compound, system, theory, result
transition state in the aqueous oxidation of the Si-Ge bond of SiH3-GeH3 (a cluster model of SiGe) by peracetic acid with HF, "3 further explicit waters, etchant at 1 mol/L, its parts already together, one-step oxidation; at this point: Si-O forms, Ge-O forms, Si-Ge breaks, O-O breaks and 2 H transfers", ωB97M-V/SMD//B3LYP-D4, Wiberg bond index (WBI) for the Si-Ge bond to the departing group 0.75; partial charge on the central Si from IAO population analysis 0.65 e; q_IAO(leaving Ge) 0.17 e; WBI of the forming Si–O bond 0.40
first transition state in the aqueous oxidation of the Si-Ge bond of SiH(OH)2-GeH3 (a cluster model of SiGe) by H2O2 with NH3, "3 further explicit waters, etchant at 1 mol/L, its parts already together, multistep oxidation; at this point: Si-O forms and H transfer", ωB97M-V/SMD//B3LYP-D4, Wiberg bond index (WBI) for the Si-Ge bond to the departing group 0.90; partial charge on the central Si from IAO population analysis 1.24 e; q_IAO(leaving Ge) 0.15 e; WBI of the forming Si–O bond 0.26
TS1 for Si-Ge hydrolysis of Si(OH)₂F-GeH₃ (SiGe cluster model) in water, "3 further explicit waters, in pure water, associative path; at this point: Si-O forms and 2 H transfers", ωB97M-V/SMD//B3LYP-D4, Wiberg bond index (WBI) for the Si-Ge bond to the departing group 0.83; partial charge on the central Si from IAO population analysis 1.62 e; q_IAO(leaving Ge) 0.07 e; WBI of the forming Si–O bond 0.51
second saddle point on the path by which water cleaves the Si–Ge bond of the SiGe model compound SiF₃-Ge(SiH₃)₃ in aqueous solution, "3 further explicit waters, in pure water, associative path; at this point: Si-Ge breaks", ωB97M-V/SMD//B3LYP-D4, Wiberg bond index (WBI) for the Si-Ge bond to the departing group 0.24; partial charge on the central Si from IAO population analysis 2.02 e; q_IAO(leaving Ge) -0.58 e
first intermediate in the cleavage of the Si–Ge bond of the SiGe cluster model Si(GeH₃)(OH)₂-GeH₃ by HF in aqueous solution, "4 further explicit waters, etchant at 1 mol/L, associative path; at this point: adduct", ωB97M-V/SMD//B3LYP-D4, "Wiberg bond index (WBI) for the Si-Ge bond to the departing group 0.89; partial charge on the central Si from IAO population analysis 1.19 e; q_IAO(leaving Ge) 0.14 e; WBI(Si–F, new bond) 0.38"
"first intermediate in the aqueous cleavage of the Si-Ge bond of Si(OH)2-Ge on an edge of a ten-atom cage cut from silicon and capped with H, as on a (100) face, with Si elsewhere (a cluster model of SiGe) by HF2⁻", "3 further explicit waters, etchant at 1 mol/L, associative path; at this point: adduct", ωB97M-V/SMD//B3LYP-D4, "Wiberg bond index (WBI) for the Si-Ge bond to the departing group 0.61; partial charge on the central Si from IAO population analysis 1.36 e; q_IAO(leaving Ge) -0.30 e; WBI(Si–F, new bond) 0.46"
the intermediate in the aqueous oxidation of the Si-Ge bond of SiH3-GeH3 (a cluster model of SiGe) by H2O2 with HF, "3 further explicit waters, etchant at 1 mol/L, its parts already together, multistep oxidation; at this point: adduct", ωB97M-V/SMD//B3LYP-D4, "Wiberg bond index (WBI) for the Si-Ge bond to the departing group 0.78; partial charge on the central Si from IAO population analysis 0.67 e; q_IAO(leaving Ge) 0.03 e; WBI(Si–O, new bond) 0.35"